We ran PBE+D3(BJ) on a sheet of AgInI4 (space group P2/m) (1 layer) and found that its conduction band minimum below the vacuum level is 4.8 eV.

When ordered Sr0.25Ca0.75Mg2 (space group P3m1) is calculated with PET-MAD-S 1.6 (machine-learned potential), the VRH shear modulus G is 18.37 GPa, the Young's modulus E in the Hill approximation is 45.09 GPa, the ω_max(Γ) of the simulation cell is 264.4 cm^-1, the CaMg2–SrMg2 mixing energy (P63/mmc endmembers as reference) is 2.008 meV/atom, the polycrystalline Poisson's ratio ν (Hill average) is 0.227 and the longitudinal wave velocity of the polycrystalline aggregate is 5.252 km s⁻¹.